Computed values

Crystal  Space group  Method  Remark  Result
monoclinic Mg2Ge3  C2/m, No. 12  DFT (PBEsol)  doubtful  density of states N(E) averaged over approximately EF ± 0.2 eV 0.360 states/eV per atom
trigonal ZrSnPtSe6  P3m1, No. 156  rev-vdW-DF2  -  formation energy -0.69 eV per atom